Calculated properties

Compound, Symmetry, Method, Result
IrCuGaAl, "Cmme, orthorhombic", r²SCAN, average Bader volume of Ir 22.9 Å3; average Bader volume of Cu 13.6 Å3; average Bader volume of Ga 11.7 Å3; average Bader volume of Al 5.5 Å3
Y2CuSi3, "Fmmm, orthorhombic", r²SCAN, average Bader volume of Y 15.6 Å3; average Bader volume of Cu 17.6 Å3; average Bader volume of Si 21.0 Å3
NbRhZn2, "Pmmn, orthorhombic", r²SCAN, average Bader volume of Nb 14.2 Å3; average Bader volume of Rh 18.6 Å3; average Bader volume of Zn 13.3 Å3
AgP3Se6, "C2, monoclinic", r2SCAN+rVV10, average Bader volume of Ag 19.7 Å3; average Bader volume of P 15.4 Å3; average Bader volume of Se 28.8 Å3
Y4PS3, I4/mmm, r²SCAN, average Bader volume of Y 15.2 Å3; average Bader volume of P 30.0 Å3; average Bader volume of S 27.2 Å3
Ca2LaRhPt2Pb3, "Amm2, orthorhombic", r²SCAN, average Bader volume of Ca 13.7 Å3; average Bader volume of La 21.1 Å3; average Bader volume of Rh 21.9 Å3; average Bader volume of Pt 29.9 Å3; average Bader volume of Pb 27.2 Å3
Li6PS5At, "Cc, monoclinic", r²SCAN, average Bader volume of Li 3.9 Å3; average Bader volume of P 10.2 Å3; average Bader volume of S 35.2 Å3; average Bader volume of At 57.4 Å3
C14H14IN3O3S, "P-1, triclinic", r2SCAN+rVV10, average Bader volume of C 10.0 Å3; average Bader volume of H 6.3 Å3; average Bader volume of O 18.6 Å3; average Bader volume of N 12.4 Å3; average Bader volume of S 5.8 Å3; average Bader volume of I 40.6 Å3
Na2Ti3Cl8, "C2/m, monoclinic", r2SCAN+U, average Bader volume of Na 9.8 Å3; average Bader volume of Ti 12.0 Å3; average Bader volume of Cl 31.4 Å3
ScTiIr2, P4/mmm, r²SCAN, average Bader volume of Sc 9.8 Å3; average Bader volume of Ti 8.6 Å3; average Bader volume of Ir 22.4 Å3
InTaO4, "Cmmm, orthorhombic", r²SCAN, average Bader volume of In 11.3 Å3; average Bader volume of Ta 9.2 Å3; average Bader volume of O 13.4 Å3
MgZrPdAu, "F-43m, cubic", r²SCAN, average Bader volume of Mg 5.8 Å3; average Bader volume of Zr 13.9 Å3; average Bader volume of Pd 24.5 Å3; average Bader volume of Au 27.8 Å3